DFT results

With RPBE ΔSCF on r2SCAN+rVV10 geometries, we obtain for a surface Ni atom (bonded to H, 6 Al and 4 Ni, and to Al of the adsorbate; level with the adsorbate-free surface's top heavy atom) beside intact adsorbed AlHMe2 on pristine NiAl (110) facet (adsorbate coverage of 1.08 per nm²) (remark: its lab check passed, but had no case like this; partly dissociated, with a bond stretched by over 18%) a Ni 2p3/2 core-level binding energy (CLBE, Fermi-level reference, aligned to one measured peak) of 853.22 eV and a Ni 2p3/2 relative binding energy (substrate line set to zero) of 0.35 eV.